GaAlInP3 in No. 156, (11-20)-oriented surface, 4.0 Å thick film / HSE06 / calculated band-gap energy: 2.71 eV
zircon-type YAsO4 / SevenNet-l3i5 (machine-learned potential) / E_f: -2.36 eV/atom
SnGe3Si2N8 in No. 5, neutral Ge vacancy (site 1 of 2), 28 atoms/cell / PBEsol / net spin magnetization integrated over the cell: 4.002 μ_B
In2AlGaP4 in Cm, (010) surface, 6.1 Å film / r²SCAN / conduction band minimum below the vacuum level: 4.73 eV
Pb2PF in No. 166, S substituting for P, x_S = 25% / rSCAN (remark: doubtful) / density of states within about 0.4 eV of the Fermi energy: 0.196 states/eV per atom
rock-salt MgS, As substituting for S, x_As = 12.5% / r²SCAN / net spin magnetization integrated over the cell: 0.912 μ_B / largest on-site spin moment: 0.329 μ_B
W3MoS4Se4 in No. 25, neutral Se-on-S antisite defect (site 1 of 2), pure-element reservoirs, 24-atom supercell / PBE (remark: doubtful: it includes the strain energy of another functional's geometry) / formation energy E_f: 0.59 eV
SrGeTeS6 in No. 149, (11-20)-oriented surface, 6.3 Å thick film / PBE (remark: doubtful: the cells may differ in a second way, such as a distortion that only some of them made, so their differences needn't come from the stated change) / mean NN distance: 2.261 Å / geometric slab thickness excluding atomic radii: 5.849 Å / closest atom–atom distance: 2.030 Å